{"formula": "La3ZrSb5", "sg": "P63/mcm", "case": "r2SCAN structure", "xc": "PBEsol + Boltzmann transport with a constant mean free path", "remark": "not checked against measurements; without dispersion, so weakly bound layers or chains may lie too far apart", "three-axis average of the transverse orbital MR at a field-mean free path product of 100 T nm [%]": 4.0, "three-axis average of the transverse orbital MR at a field-mean free path product of 1000 T nm [%]": 61, "longitudinal orbital magnetoresistance Δρ/ρ at Bℓ = 100 T nm, averaged over three axes [%]": 2.6, "longitudinal orbital magnetoresistance Δρ/ρ at Bℓ = 1000 T nm, averaged over three axes [%]": 33}
{"formula": "hydroxylated (0001) surface of α-Al2O3 (15.3 bridging OH per nm²) after OH-to-Cl exchange of 15.3 per nm²", "case": "1.37 nm² cell", "xc": "HSE06//r²SCAN+rVV10", "remark": "a rebuilt layer, which a real surface needn't reach", "energy of the slab's highest occupied electronic state, with the vacuum level at zero [eV]": -8.42, "CBM of the slab vs. vacuum [eV]": -2.65}
{"formula": "zinc- and zirconium-codoped wurtzite GaN, with 12.5% and 12.5% of cation sites occupied, respectively", "case": "stress-free, one quasi-random Ga36Zn6Zr6N48 cell, uniform polarization reversal through the layered hexagonal structure", "xc": "HSE06 on r²SCAN+rVV10 geometries", "calculated band-gap energy (at the transition state) [eV]": 2.2}
{"formula": "fcc Cu Σ9 (221)[1-10] symmetrical tilt grain boundary with Mg impurity", "case": "one solute atom per 0.77 nm²", "xc": "RPBE", "remark": "only its sign in r2SCAN was checked against measurements", "Rice-Wang change in cleavage work per impurity atom (negative when embrittling), impurity at its minimum-energy site on either cleaved surface [eV]": -0.16}
{"formula": "sinoite (disilicon dinitride oxide)", "case": "F_{O}–V_{O}, charge -1, atom: Si with 1 F at 1.77 Å, 3 N at 1.79 to 1.93 Å and 1 Si at 2.44 Å, 1.2 Å from the defect", "xc": "HSE06 ΔSCF on r²SCAN geometries", "remark": "such values missed their lab check; the frozen core may make Si's shifts 10 to 20% too large", "binding-energy shift of the Si 2p photoemission peak from its position in the defect-free material [eV]": -1.22}
{"formula": "SrTiO3 (strontium titanium trioxide)", "sg": "Pm-3m", "case": "cubic perovskite structure, in shear on (001) along [110], other stresses relaxed", "xc": "PBEsol", "remark": "in r2SCAN the structure is unstable, or nearly so, even before it's strained", "shear stress (true) at 21% applied shear strain [GPa]": 23.7, "shear stress (true) at 24.5% applied shear strain [GPa]": 27.0, "shear stress (true) at 28% applied shear strain [GPa]": 29.8, "shear stress (true) at 31.5% applied shear strain [GPa]": 31.3, "shear stress (true) at 35% applied shear strain [GPa]": 31.7, "shear stress (true) at 38.5% applied shear strain [GPa]": 31.0}
{"formula": "H atom elimination from MgH(NH2) upon gas-phase electron capture to leave the Mg(NH2)⁻ anion", "xc": "PBE0-D3(BJ)//ωB97X-D3(BJ)", "remark": "not checked against measurements", "thermodynamic threshold (T = 0 K) [eV]": 1.81}
{"formula": "an O vacancy holding two H in amorphous Ga-Zn oxide (Ga:Zn = 1:1)", "case": "mean over sites", "xc": "HSE06 + transition-state theory with r²SCAN prefactors", "remark": "a learned potential made the glass; not checked against measurements", "lg of the lowest-barrier 2 metal–H → metal–H + hydroxyl rate in s⁻¹, 0 charge state, 100 °C": -6.7, "lg of the lowest-barrier 2 metal–H → metal–H + hydroxyl rate in s⁻¹, 0 charge state, 250 °C": -1.1, "lg of the lowest-barrier 2 metal–H → metal–H + hydroxyl rate in s⁻¹, 0 charge state, 400 °C": 2.1}
{"formula": "bare TiN(100)", "case": "(1-ethyl-1,4-cyclohexadiene)(ethylbenzene)ruthenium adsorbed on a full inhibitor layer of acetylacetone (enol) (bound by Hacac → C5H7O2* + ½ H2; 3.4 per nm²), less one molecule per cell,, 1.78 nm² cell", "xc": "transition-state theory on optB88-vdW//r²SCAN+rVV10", "remark": "not checked against measurements; its electronic state is in doubt; with estimated vibrations", "log10[k_des,mol (s⁻¹)] at 150 °C": 9.6, "log10[k_des,mol (s⁻¹)] at 250 °C": 11.5, "log10[k_des,mol (s⁻¹)] at 350 °C": 12.7}
{"formula": "the gas-phase ion-pair formation e⁻ + RhCp(CO)(NMe3) → RhCp(NMe3)⁻ + CO⁺ + e⁻", "xc": "PBE0-D3(BJ)//ωB97X-D3(BJ)", "remark": "not checked against measurements; the double hybrid and the other functionals disagree; a ground state's spin is unsure", "thermodynamic threshold (T = 0 K) [eV]": 16.32}
{"formula": "β-Si3N4(0001) slab with coverages of 6.0 nm⁻² for Si-H and 6.0 nm⁻² for NH", "case": "aniline adsorbed, 1.50 nm² cell", "xc": "transition-state theory on HSE06-D3(BJ)//r²SCAN+rVV10", "remark": "not checked against measurements", "activation energy of non-dissociative desorption at 250 °C (Arrhenius) [eV]": 0.64, "log10[k_des,mol (s⁻¹)] at 150 °C": 9.3, "log10[k_des,mol (s⁻¹)] at 250 °C": 10.8, "log10[k_des,mol (s⁻¹)] at 350 °C": 11.7, "log10[k_des,mol (s⁻¹)] at 450 °C": 12.4}
{"formula": "SiCH3–MoSi2(110) adsorption system (tetragonal substrate, molybdenum/silicon surface termination)", "xc": "rev-vdW-DF2", "remark": "this method missed its lab check", "formation energy relative to CH4(g), SiH4(g) and H2(g) [eV]": -0.56}
{"formula": "elementary step C2H5* → CH3* + CH2* on HfN(100) with mixed Hf/N termination", "xc": "r²SCAN+rVV10//rev-vdW-DF2", "remark": "the same calculation in rev-vdW-DF2 missed its lab check; the program warned about an electronic state", "activation energy from the adsorbed reactant [eV]": 1.89}
{"formula": "Mo(110)-(2×1) with 0.5 ML of O in threefold hollow sites", "case": "Cl atom (bonded to 3 Mo of the surface) of reacted MoCl5 (split into Cl4Mo (on Mo and O) and Cl (on Mo)), coverage 0.89 per nm²", "xc": "PBEsol ΔSCF on r²SCAN+rVV10 geometries", "remark": "its lab check passed, but had no case like this; other products may be lower", "Cl 2p3/2 binding energy (referenced to the Fermi level, calibrated to one measured line) [eV]": 198.99}
{"formula": "α-cristobalite SiO2(101) with 4.9 single silanols per nm²", "case": "reaction OH* + aniline → NHPh* + H2O, 1.63 nm² cell", "xc": "rev-vdW-DF2//r²SCAN+rVV10", "remark": "r2SCAN+rVV10 missed its lab check on barriers", "transition-state energy relative to the adsorbed state [eV]": 1.65, "energy of the transition state with respect to the separated reactants [eV]": 0.88}
{"formula": "PtSi (platinum monosilicide)", "sg": "Pnma", "case": "freestanding (010) thin film (t = 0.72 nm), 4 atomic layers", "xc": "RPBE on rescaled r²SCAN geometries", "remark": "this method missed its lab check on elements' work functions", "work function [eV]": 4.76}
{"formula": "pseudomorphic Al film on the bare Ta-terminated θ-TaN(0001) surface", "xc": "r²SCAN+rVV10", "biaxial misfit strain relative to the film's own fcc (111) plane (tensile positive) [%]": 3.9}
{"formula": "InGaZnO4 (amorphous)", "case": "O atom (neighbours Zn at 1.96 Å (which has 4 O), Ga at 2.03 Å (5 O), In at 2.13 Å (5 O), In at 2.29 Å (6 O); 2.71 Å from the defect) at an O vacancy (charge +2; the missing O was bonded to 1 In, 1 Ga and 2 Zn; nearest metals Zn at 2.2 Å, Zn at 2.4 Å, In at 2.4 Å, Ga at 3.0 Å and In at 3.6 Å), 1 eV broadening, energy scale calibrated to ZnO's measured peak", "xc": "r²SCAN with a full core hole", "remark": "such values missed their lab check; a learned potential made the glass; includes a lasting rearrangement of the glass", "leading-edge position of the O K-edge XAS at σ_abs = 0.25 Mb [eV]": 531.28, "center of mass of the O K-edge XAS spectrum between 528 and 548 eV [eV]": 538.65, "O K-edge NEXAFS peak position (1st of 3) [eV]": 534.1, "hν at the 2nd of 3 O K-edge absorption maxima [eV]": 538.4, "O K-edge absorption peak energy (3rd of 3 peaks) [eV]": 541.9}
{"formula": "substitutional Na on the Ta site in amorphous Ta2N", "case": "mean over sites", "xc": "PBEsol on r²SCAN geometries", "remark": "not checked against measurements; a learned potential made the glass", "E_sub with μ_Na and μ_Ta set to the bulk elements [eV]": 2.20}
{"formula": "N_O in amorphous In-Ga-Zn-O (In:Ga:Zn = 5:1:3)", "case": "at an O site originally bonded to Zn at 1.90 Å, Zn at 2.10 Å, In at 2.11 Å, In at 2.15 Å", "xc": "HSE06", "remark": "a learned potential made the glass; not checked against measurements, and a related check on crystals missed; one site in one model", "reaction energy for filling the oxygen vacancy with ½N2 (charge state 0 → -1, Fermi level at the CBM, negative if favorable) [eV]": 0.96, "reaction energy for filling the oxygen vacancy with ½N2 (charge state +2 → -1, Fermi level at the CBM, negative if favorable) [eV]": 0.87}
{"formula": "interstitial H in amorphous In-Ga-O with an In/Ga atomic ratio of 3/1", "case": "mean over samples", "xc": "HSE06 (relaxed in HSE06) + transition-state theory with r²SCAN prefactors", "remark": "a learned potential made the glass; the activation energy is too high, to judge by measurements", "log D (base 10, D in cm²/s) at 100 °C with EF pinned at the CBM and trapping in the -1 charge state": -18.0, "log D (base 10, D in cm²/s) at 200 °C with EF pinned at the CBM and trapping in the -1 charge state": -14.5, "log D (base 10, D in cm²/s) at 300 °C with EF pinned at the CBM and trapping in the -1 charge state": -12.3, "log D (base 10, D in cm²/s) at 400 °C with EF pinned at the CBM and trapping in the -1 charge state": -10.7}
{"formula": "gaseous WF6(PMe3)", "case": "name: hexafluoro(trimethylphosphine)tungsten", "xc": "ωB97M-V//ωB97X-D3(BJ)", "P(3p) character of the hole left by vertical ionisation [%]": 39, "F(2p) character of the hole left by vertical ionisation [%]": 22, "W(5d) character of the hole left by vertical ionisation [%]": 12, "C(2p) character of the hole left by vertical ionisation [%]": 10, "H(1s) character of the hole left by vertical ionisation [%]": 7, "P(3s) character of the hole left by vertical ionisation [%]": 5}
{"formula": "elementary step C2H5* → CH3* + CH2* on IrAl(110) with mixed Al/Ir termination", "xc": "RPBE//rev-vdW-DF2", "remark": "not checked against measurements", "ΔE of reaction with adsorbates at infinite separation [eV]": 0.48}
{"formula": "a shorted capacitor of tetragonal (P4mm) BaTiO3 (001) between Fe(001) electrodes", "case": "17 cation planes thick, ending in BaO, bcc Fe strained to fit the film, abrupt single-domain model", "xc": "r²SCAN+rVV10", "remark": "not checked against measurements", "minor principal strain imposed on the electrode to fit the film (positive in tension) [%]": -1.9, "maximum in-plane principal strain applied to the electrode to match the film (positive for tension) [%]": -1.9}